DFT results

According to HSE06, AgFe4F14 [P21/c] has a net moment of 0.00 μB/atom. According to r2SCAN, CuGaO [C2/m] has a volume of 11.3 Å³/atom. At the r2SCAN+rVV10 level, Y6Sc3C2N6 [P-31m] shows a volume of 14.8 Å³/atom. According to r2SCAN, CuScO [P3] has an energy of formation of -2.13 eV/atom.